Simulation summary

| Formula | Space group | System | Method | Result | observed |
|---|---|---|---|---|---|
| AgCo | No. 166 | (10-10) face, 6.3 Å film | DFT (r2SCAN) | vacuum work function 4.46 eV | - |
| O6ReSr2V | No. 225 | substitutional nitrogen impurity at the oxygen site (N_O), 16.7% N | DFT (PBEsol) | lattice parameter along the a axis 7.746 Å; doped-site bond distance d_avg, averaged over the 2 nearest neighbours 1.853 Å; relative change in volume per atom -0.074 % | - |
| orthorhombic dicalcium silicide | No. 62 | - | hybrid DFT (HSE06) | calculated largest eigenvalue gap in the neighborhood of the Fermi level 0.709 eV; calculated HOMO-LUMO gap 0.709 eV | band gap = 0.9 eV (298 K, from conductivity slope or optical absorption edge, not stated which) |
| wurtzite InP | P63mc | (10-10) surface, 14.6 Å film | revPBE+D3(BJ) | ionization potential 5.02 eV | InP (F-43m): ionisation energy = 5.85 eV |